First-principles data

We ran r2SCAN on Sr2GdTaO6 (space group P2_1/c) and found that its average volume per atom is 14.3 A^3/atom.

When SiH2(NH2)I (space group C2/m) is calculated with r²SCAN+D4, the average volume per atom is 15.0 A^3/atom.